In the lab, Ga2Se3 (Cc) shows a band gap of 1.98 eV (β, 300 K, electrical). DD-r2SCANH gives monoclinic Ga₂Se₃ a calculated smallest direct gap of 2.434 eV.
optB88-vdW predicts that orthorhombic Ge₃S₂Se (space group Immm) has a formation energy of -0.37 eV/atom.
optB86b-vdW gives Ta2Nb2Pt (space group Cm) (+1.2% uniaxial strain along [010]) a density of states N(E) averaged over approximately EF ± 0.2 eV of 0.815 states/eV per atom.
r2SCAN+rVV10 predicts that trigonal ordered Hf₀.₅Zr₀.₅SeTe (space group P-3m1) (-0.5% (0001) biaxial strain) has a density of states N(E) averaged over approximately EF ± 0.2 eV of 0.209 states/eV per atom.
HSE06 gives rhombohedral LaCo₂Ga (space group R-3m) a calculated band gap of 0.00 eV.
TM predicts that MgHgZnTe3 (space group Pmm2) (remark: doubtful: it includes the strain energy of another functional's geometry) has a formation energy of -0.40 eV/atom.
MACE-MPA-0 (machine-learned potential) predicts that rhombohedral Y₅AlSb₆ (space group R3) has a mean atomic volume of 35.9 Å³ per atom.
PBEsol gives tetragonal TaVIr₆Al₄ (space group I4/mmm) (+1.2% [001] uniaxial strain) (remark: without LO-TO splitting) a maximum zone-center phonon frequency (no LO-TO splitting) of 394 1/cm.
r2SCAN predicts that rhombohedral MgGeN₂ (space group R-3m) has an effective mass of electrons of 0.41 m_e.
PET-OMAD-S (machine-learned potential) gives tetragonal AgCd₂AlTe₄ (space group I-42m) (remark: without LO-TO splitting) a maximum zone-center phonon frequency (no LO-TO splitting) of 299 1/cm.
PBEsol predicts that YLaNi4Ga2 (space group P-6m2) has a bulk elastic modulus of 95 GPa.
LDA predicts that monoclinic IrAgCu₂ (space group P2/m) has a formation energy of 0.26 eV/atom.
PET-OMAD-S (machine-learned potential) predicts that monoclinic ordered Sr₀.₂₅Ca₀.₇₅Ge (space group Cm) (-1% [100] uniaxial strain) has a lowest zone-center optical phonon frequency (negative if imaginary) of 82.77 1/cm.
r2SCAN gives tetragonal GaNbO₄ (space group I4₁md) a formation energy of -2.52 eV/atom.
PBEsol gives tetragonal AgPd₂Sn (space group P4mm) (remark: doubtful: the cell is unstable against strain in DFT) a C11 of 124.4 GPa, a C12 of 140.7 GPa, a C13 of 117.9 GPa, a C33 of 207.9 GPa and a C44 of 30.75 GPa.
LDA gives triclinic AuPSe₂ (space group P1) a calculated band gap of 0.00 eV.
r2SCAN gives cubic antiperovskite Sr₃NSb a vL (polycrystal) of 4.725 km s⁻¹, a vt (polycrystal) of 2.962 km s⁻¹ and a Debye temperature from elastic wave velocities of 319.7 K.
PBEsol predicts that monoclinic Zn₂PbSiN₄ (space group Pm) has a lowest zone-center optical phonon frequency (negative if imaginary) of 77.15 1/cm.
r2SCAN predicts that tetragonal ordered K₀.₅Na₀.₅MgAs (space group P4mm) (remark: without LO-TO splitting) has a maximum zone-center phonon frequency (no LO-TO splitting) of 306 1/cm.
HSE06 gives Sc5GaN6 (space group Pmmm) a calculated band gap of 1.34 eV.
PBEsol predicts that hexagonal Hf₃CN₂ (space group P-62m) has a resistivity–mean free path product in the basal plane of 11.99 10⁻¹⁶ Ω m², a bulk resistivity × MFP, c direction of 6.499 10⁻¹⁶ Ω m², a VRH Poisson's ratio of 0.300, a vL (polycrystal) of 5.412 km s⁻¹, a vt (polycrystal) of 2.893 km s⁻¹ and a Debye temperature from elastic wave velocities of 419.4 K.
rVV10 predicts that monoclinic La₂YCl₃ (space group C2/m) has a bulk elastic modulus of 24 GPa.
TM gives tetragonal La₂Rh₂AlSi (space group P4mm) (same cell size and shape as La₂Co₂AlSi) a density of states N(E) averaged over approximately EF ± 0.2 eV of 0.440 states/eV per atom.
HSE06 gives hexagonal Au₂C (space group P6₃/mmc) (same cell size and shape as Au₂B) a calculated band gap of 0.00 eV.
r2SCAN gives Na2SrCdCl6 (space group Fm-3m) an effective mass of electrons of 0.45 m_e.
HISS gives Cs2MgI2Cl2 (space group I4/mmm) (-2.25% uniaxial strain along [100]) a calculated smallest direct gap of 5.035 eV, an E_strain of 1.199 meV per atom and a uniaxial stress (tension positive) of -0.466 GPa.
PET-MAD-S 1.6+D3(BJ) (machine-learned potential) gives rhombohedral Ag₂ZrCl₆ (space group R-3) an arithmetic mean of the Voigt and Reuss shear moduli of 7.18 GPa, a VRH Young's modulus of 19.37 GPa, a C11 of 31.32 GPa, a C12 of 18.22 GPa, a C13 of 14.89 GPa and a C33 of 33.22 GPa.
HSE06 predicts that Ni3In2Ge (space group P6/mmm) has a calculated band gap of 0.00 eV.
PBEsol predicts that cubic Na₄AuCl₃ (space group Pm-3m) has a lowest zone-center optical phonon frequency (negative if imaginary) of 35.36 1/cm, an average electronic part of the relative permittivity of 3.195, a lattice thermal conductivity at 300 K, averaged over x, y and z of 1.615 W/mK, a direction-averaged lattice contribution to the thermal conductivity at 300 K with every element isotopically pure of 1.617 W/mK, a n∞ (orientational average) of 1.788 and an extraordinary minus ordinary refractive index of 0.000.
HSE12 gives trigonal PdAuIn₂ (space group P-3m1) (-1.5% (0001) biaxial strain) a density of states N(E) averaged over approximately EF ± 0.2 eV of 0.383 states/eV per atom, an average vF of 9.995 10⁵ m/s, an E_strain of 3.695 meV per atom and an average in-plane stress (tensile positive) of -1.282 GPa.
PBEsol gives orthorhombic Ta₂Nb₂AsBi₃ (space group Pmm2) a formation energy of 0.16 eV/atom.
PBEsol gives Sc6Ir3Ni2Pd (space group Cmmm) a vL (polycrystal) of 4.929 km s⁻¹, a vt (polycrystal) of 2.479 km s⁻¹ and a Debye temperature from elastic wave velocities of 327.6 K.